First-principles data

Compound & System & Theory & Effective coordination number (ECN) of Sr & Mean bond length at Sr sites [Å] & Effective coordination number (ECN) of O & Mean bond length at O sites [Å] \\
\hline
non-polar orthorhombic (Pbcn) Hf0.5Zr0.5O2 with Sr on 6.25% of the cation sites and Nb on 12.5% of the cation sites & stress-free, one quasi-random Hf13Zr13Nb4Sr2O64 cell & r²SCAN+rVV10 & 7.0 & 2.449 & 2.8 & 2.080 \\